Crystal  Symmetry  Case  Functional  Remark  Work function [eV]
Ru₄Ir₄Ni (100) surface  I4/mmm  8.0 Å thick  HSE12s  -  4.44
TaIr₂Cu (100) surface  I4/mmm  7.9 Å thick  r2SCAN+SOC  -  4.79
CoPtNi₃Al₃ (110) surface  P4mm  4.0 Å thick  r2SCAN+rVV10  -  4.91
Mo2IrNiGe2  P-4m2  (001) surface, 18.9 Å film  HSE06  -  4.15
TiNbSi  P-62m  (10-10) surface, 5.9 Å film  mBEEF  -  3.93
Ca2W2N5  C2/m  (001) surface, 5.7 Å film  optB88-vdW  -  2.76
Ru2NiAl3  P4/mmm  (110) surface, 4.2 Å film  PBEsol  -  4.81
HfZrAg (110) surface  P4/mmm  4.5 Å thick  MS0  -  3.86
VTa₂NbC₄ (112̄0) surface  R3m  4.6 Å thick  HSE06  -  4.06
Ti₄In (010) surface  Immm  5.8 Å thick  PBEsol  -  3.85
ScAu₅  -  (010) slab, t ≈ 8 Å, outermost Au atoms replaced with Pt  HSE06  doubtful  4.88
Fe₂PdNi₆  -  (001) slab, ~7 Å thick, indexed on the ordered crystal's axes, outermost Ni replaced by Mn  r²SCAN  -  3.83
SrIn₅ (101̄0) surface  P6/mmm  13.4 Å thick  r²SCAN  -  4.03
AgCu3In  P-1  (001) surface, 18.2 Å film  r²SCAN  -  4.43
Ca₃Ag₂ (100) surface  P4/mbm  4.0 Å thick  r2SCAN+SOC  -  2.73
FeGaGe (010) surface  Fddd  6.4 Å thick  r²SCAN  -  4.15
TiNb₂Ru₃ (101̄0) surface  P3̄m1  15.2 Å thick  HSE06  doubtful: the cells may differ in a second way, such as a distortion that only some of them made, so their differences needn't come from the stated change  3.64
PdCo₃SiGe₃ (010) surface  Cm  8.9 Å thick  HSE06  -  4.70
BaMnFeP₂ (100) surface  I4̄m2  7.6 Å thick  LDA  -  3.37
BaLa₂Se₃ (101̄0) surface  P3̄m1  3.8 Å thick  r2SCAN+rVV10  -  3.05
Nb₈Au (100) surface  I4/mmm  14.5 Å thick  r²SCAN  -  3.78
NbRh (001) surface  P2/m  18.0 Å thick  HSE03  -  4.40
V₂Te₃  -  Bi_{Te} defect (site 1 of 3) in a sheet, 5.56% Bi substitution  PBEsol  -  4.55
Hf₂MoPd (110) surface  Fm3̄m  11.5 Å thick  r2SCAN+D3(BJ)+SOC  -  4.30